First-principles data

Q: What does DFT (PBEsol) give for Zn5MgO6 (space group C2)?
A: The electron band mass is 0.18 m_0.

Task: estimate the r2SCAN meta-GGA result for ZnCdMg2SO3 (space group Pm).
Answer: electron band mass 0.27 m_0

Q: What does r²SCAN+D3(BJ) give for In2SeS (space group P63mc)?
A: The electron band mass is 0.15 m_0.

Task: estimate the r²SCAN+D3(BJ) result for an atomically thin sheet of BiSbS3 (space group C2/m) (1L).
Answer: electron band mass 0.17 m_0

Task: estimate the WC result for an atomically thin sheet of Si3H (space group P-3m1) (2 layers thick).
Answer: electron band mass 0.21 m_0

Task: estimate the DFT (PBEsol) result for SnGe2SeTe2 (space group P3m1).
Answer: electron band mass 0.31 m_0

Task: estimate the DFT (PBE) result for In2SrBaO5 (space group Cm).
Answer: electron band mass 0.27 m_0

Task: estimate the WC result for YLaH6O6 (space group P-6).
Answer: electron band mass 0.54 m_0

Q: What does rSCAN give for an atomically thin sheet of ε-indium(II) selenide (2 layers thick)?
A: The electron band mass is 0.17 m_0.

Task: estimate the DFT-LDA result for ordered Ba0.5Ca0.5MoO4 (space group I-4) (remark: doubtful).
Answer: electron band mass 2.18 m_0

Q: What does rev-vdW-DF2 give for BiSnSbTe4 (space group R3m) (remark: doubtful: the gap is so narrow that the bands may be inverted)?
A: The electron band mass is 0.11 m_0.

Task: estimate the DFT (PBEsol) result for InAlSc4N6 (space group Cm).
Answer: electron band mass 0.27 m_0